DFT results

With r2SCAN, we obtain for Pd incorporated on the Al sublattice (Pd_Al) in alpha-Al2O3 (net spin 1 μB at charge 0 and 2 μB at charge -1) (remark: such energies were too low in their lab check) an E_em for electron capture at q = 0 (vertical, if radiative) of 2.80 eV, a Franck-Condon photoionization energy for electron release from charge -1 of 5.41 eV, a classical (Franck-Condon) emission energy for radiative hole capture at charge -1 of 1.74 eV and a vertical photoionisation energy for hole release from charge state 0 of 4.35 eV.
With DD-r2SCAN, we obtain for the Mn-vacancy pair (Mn_Ga–Va_Ga) in alpha-GaN (net spin 5 μB at charge 0 and 4 μB at charge -1) (remark: the spin is unsure; such values missed their lab check) an E_em for electron capture at q = 0 (vertical, if radiative) of 1.33 eV, a Franck-Condon photoionization energy for electron release from charge -1 of 2.54 eV, a classical (Franck-Condon) emission energy for radiative hole capture at charge -1 of 1.15 eV and a vertical photoionisation energy for hole release from charge state 0 of 2.36 eV.
Calculations on Ta on Hf's site in monoclinic HfO2 [P21/c] (net spin 1 μB at charge 0 and 2 μB at charge -1) with DD-r2SCAN (remark: such values missed their lab check) yield an E_em for electron capture at q = 0 (vertical, if radiative) of 0.16 eV and a Franck-Condon photoionization energy for electron release from charge -1 of 1.89 eV.
With HISS, we obtain for interstitial F (F_i) in monoclinic ZrO2 (net spin 1 μB at charge 0 and 0 μB at charge -1, in a metastable form at charge 0) (remark: the host also self-traps holes; such values missed their lab check) a classical (Franck-Condon) emission energy for radiative hole capture at charge -1 of 0.14 eV and a vertical photoionisation energy for hole release from charge state 0 of 3.50 eV.
With HISS, we obtain for interstitial C (C_i) in beta-Si3N4 (net spin 0 μB at charge +2 and 1 μB at charge +1) (remark: such values missed their lab check) an E_em for electron capture at q = +2 (vertical, if radiative) of 3.63 eV, a Franck-Condon photoionization energy for electron release from charge +1 of 6.44 eV, a classical (Franck-Condon) emission energy for radiative hole capture at charge +1 of 0.19 eV and a vertical photoionisation energy for hole release from charge state +2 of 3.00 eV.
Calculations on the Sn-vacancy pair (Sn_Si–Va_Si) in diamond cubic Si [Fd-3m, cubic] (net spin 2 μB at charge 0 and 1 μB at charge -1) with HSE06 (remark: it has rearranged away from the named sites; the spin is unsure; such energies were too low in their lab check) yield an E_em for electron capture at q = 0 (vertical, if radiative) of 0.40 eV, a Franck-Condon photoionization energy for electron release from charge -1 of 0.50 eV, a classical (Franck-Condon) emission energy for radiative hole capture at charge -1 of 0.64 eV and a vertical photoionisation energy for hole release from charge state 0 of 0.74 eV.
With DD-r2SCAN, we obtain for a vacant O site (Va_O) in β-Ga2O3 (on the O site with 4 Ga neighbours at a mean 2.01 Å, net spin 0 μB at charge +2 and 1 μB at charge +1, in a metastable form at charge +1) (remark: one charge is never the lowest (negative U); the host also self-traps holes; such values missed their lab check) a classical (Franck-Condon) emission energy for radiative hole capture at charge +1 of 3.43 eV.
Calculations on Al incorporated on the Si sublattice (Al_Si) in low quartz (SiO2) (net spin 1 μB at charge 0 and 0 μB at charge -1) with DD-r2SCAN (remark: such values missed their lab check) yield an E_em for electron capture at q = 0 (vertical, if radiative) of 5.71 eV, a Franck-Condon photoionization energy for electron release from charge -1 of 9.01 eV, a classical (Franck-Condon) emission energy for radiative hole capture at charge -1 of 1.57 eV and a vertical photoionisation energy for hole release from charge state 0 of 4.88 eV.
Calculations on C on Si's site next to interstitial H in 4H-SiC [P63mc] (on the quasi-cubic site of Si, net spin 1 μB at charge 0 and 0 μB at charge -1) with DD-r2SCAN (remark: such values missed their lab check) yield an E_em for electron capture at q = 0 (vertical, if radiative) of 0.19 eV, a Franck-Condon photoionization energy for electron release from charge -1 of 1.54 eV, a classical (Franck-Condon) emission energy for radiative hole capture at charge -1 of 1.96 eV and a vertical photoionisation energy for hole release from charge state 0 of 3.31 eV.
Calculations on Al incorporated on the Si sublattice (Al_Si) in sinoite (Si2N2O) (net spin 1 μB at charge 0 and 0 μB at charge -1) with HSE06 (remark: such energies were too low in their lab check) yield an E_em for electron capture at q = 0 (vertical, if radiative) of 4.78 eV and a vertical photoionisation energy for hole release from charge state 0 of 1.82 eV.
With r2SCAN, we obtain for Pt incorporated on the Ga sublattice (Pt_Ga) in CuAu-I ordered In0.5Ga0.5As [P-4m2, tetragonal] (net spin 1 μB at charge 0 and 0 μB at charge -1) (remark: one charge would lose its carrier to a band; such energies were too low in their lab check) a classical (Franck-Condon) emission energy for radiative hole capture at charge -1 of 0.27 eV.